Crystal	Space group	Functional	Upper NQR transition frequency ν_+ of ¹⁴N [MHz]
Li2PO2N	Cmc21	r²SCAN+rVV10	2.522